## amorphous Al2Ca, melt-quenched, atoms at rest
PBEsol + Kubo-Greenwood results
remark: the same calculation in r2SCAN missed its lab check on glasses; a learned potential made the glass
residual resistivity: 164 μΩ·cm

## Al3Ti (space group I4/mmm), randomly placed Al vacancies, D022 structure, 6.2 per 100 lattice sites, or 8% of the Al sites, atoms at rest, averaged over directions
LDA + Kubo-Greenwood on PBEsol geometries results
remark: not checked against measurements
residual resistivity ρ$_{0}$: 102 μΩ·cm
residual electrical resistivity normalized by defect concentration: 16 μΩ cm per % of sites

## Hf1 N1 (space group Fm$\bar{3}$m), Ta randomly substituted for Hf, 2.9 per 100 lattice sites, or 6% of the Hf sites, atoms at rest, averaged over directions
LDA + Kubo-Greenwood on PBEsol geometries results
remark: not checked against measurements; the extrapolation to zero broadening is over 20% unsure
residual resistivity ρ$_{0}$: 6.5 μΩ·cm
residual electrical resistivity normalized by defect concentration: 2.3 μΩ cm per % of sites

## N1 Ta1 (space group Fm$\bar{3}$m), randomly located nitrogen vacancy defects (V_N), 2.9 per 100 lattice sites, or 6% of the N sites, atoms at rest, averaged over directions
r2SCAN + Kubo-Greenwood on PBEsol geometries results
remark: not checked against measurements; may be somewhat high, as the method gives the perfect crystal a resistivity too; the perfect host distorts too; part may come from the host's own distortion
residual resistivity ρ$_{0}$: 65.6 μΩ·cm
residual electrical resistivity normalized by defect concentration: 23 μΩ cm per % of sites

## Al2 Y1 (space group Fd$\bar{3}$m), chemical (antisite) disorder, long-range order parameter 0.76, where 1 is ordered and 0 random, atoms at rest, averaged over directions
r2SCAN + Kubo-Greenwood on PBEsol geometries results
remark: not checked against measurements
residual resistivity ρ$_{0}$: 147 μΩ·cm

## Si2 W1 (space group I4/mmm), Si randomly substituted for W, 12.2 per 100 lattice sites, or 37% of the W sites, atoms at rest, averaged over directions
r2SCAN + Kubo-Greenwood on PBEsol geometries results
remark: not checked against measurements; the host has few or slow carriers, so it may be off severalfold; the lattice partly rebuilt itself on relaxing
residual resistivity ρ$_{0}$: 186 μΩ·cm
residual electrical resistivity normalized by defect concentration: 15 μΩ cm per % of sites

## IrAl (space group Pm-3m), randomly placed Ir atoms on Al sites, 6.1 per 100 lattice sites, or 12% of the Al sites, atoms at rest, averaged over directions
LDA + Kubo-Greenwood on PBEsol geometries results
remark: not checked against measurements; spin-orbit coupling, which is left out, would probably raise it; a cell changed shape, which a film might not allow
residual resistivity ρ$_{0}$: 195 μΩ·cm
residual electrical resistivity normalized by defect concentration: 32 μΩ cm per % of sites

## HfAl (space group Cmcm), randomly placed Hf atoms on Al sites, 6.2 per 100 lattice sites, or 12% of the Al sites, atoms at rest, averaged over directions
r2SCAN + Kubo-Greenwood on PBEsol geometries results
remark: not checked against measurements
residual resistivity ρ$_{0}$: 118 μΩ·cm
residual electrical resistivity normalized by defect concentration: 19 μΩ cm per % of sites

## Al3Sc (space group Pm-3m), randomly placed Sc atoms on Al sites, 12.0 per 100 lattice sites, or 16% of the Al sites, atoms at rest, averaged over directions
PBEsol + Kubo-Greenwood results
remark: not checked against measurements
residual resistivity ρ$_{0}$: 119 μΩ·cm
residual electrical resistivity normalized by defect concentration: 9.9 μΩ cm per % of sites

## Ni1 Si1 (space group Pnma), P randomly substituted for Si, 3.1 per 100 lattice sites, or 6% of the Si sites, atoms at rest, averaged over directions
PBEsol + Kubo-Greenwood results
remark: not checked against measurements; the extrapolation to zero broadening is over 20% unsure
residual resistivity ρ$_{0}$: 7.1 μΩ·cm
residual electrical resistivity normalized by defect concentration: 2.3 μΩ cm per % of sites

## N1 W2 (space group I4$_{1}$/amd), H randomly substituted for N, 6.2 per 100 lattice sites, or 19% of the N sites, atoms at rest, averaged over directions
PBEsol + Kubo-Greenwood results
remark: not checked against measurements
residual resistivity ρ$_{0}$: 54.7 μΩ·cm
residual electrical resistivity normalized by defect concentration: 8.8 μΩ cm per % of sites

## NiAl (space group Pm-3m), randomly placed Ni vacancies, 11.8 per 100 lattice sites, or 24% of the Ni sites, atoms at rest, averaged over directions
LDA + Kubo-Greenwood on PBEsol geometries results
remark: not checked against measurements
residual resistivity ρ$_{0}$: 37.2 μΩ·cm
residual electrical resistivity normalized by defect concentration: 3.2 μΩ cm per % of sites

## a-RhAl, melt-quenched, atoms at rest
PBEsol + Kubo-Greenwood results
remark: the same calculation in r2SCAN missed its lab check on glasses; a learned potential made the glass
residual resistivity: 175 μΩ·cm

## Ta (space group Im-3m), randomly placed interstitial O atoms, 6.0 per 100 lattice sites, atoms at rest, averaged over directions
LDA + Kubo-Greenwood on PBEsol geometries results
remark: not checked against measurements
residual resistivity ρ$_{0}$: 28.1 μΩ·cm
residual electrical resistivity normalized by defect concentration: 4.7 μΩ cm per % of sites

## amorphous Mo80Al20, melt-quenched, atoms at rest
r2SCAN + Kubo-Greenwood on PBEsol geometries results
remark: this method missed its lab check on glasses; one sample is partly crystalline; not fully relaxed; a learned potential made the glass
residual resistivity: 130 μΩ·cm

## Al2 Cu1 (space group I4/mcm), Al randomly substituted for Cu, 6.2 per 100 lattice sites, or 19% of the Cu sites, atoms at rest, averaged over directions
LDA + Kubo-Greenwood on PBEsol geometries results
remark: not checked against measurements; the extrapolation to zero broadening is over 20% unsure; may be somewhat high, as the method gives the perfect crystal a resistivity too
residual resistivity ρ$_{0}$: 4.3 μΩ·cm
residual electrical resistivity normalized by defect concentration: 0.69 μΩ cm per % of sites